The band of the symmetric Si-O stretch of OH bonded to Si (mixed with the Si-O stretch of OH bonded to Si; bend of OH bonded to Si; one mode per cell) at the reacting site before the step O-H* + SiMe3Cl → O-SiMe3* + HCl on amorphous SiO2 with 4.1 OH per nm² (1.5 nm² cell) was studied in DFT (PBEsol) (remark: one small patch, and a learned potential made the glass), where its mean length of the stretching bonds equals 1.620 Å.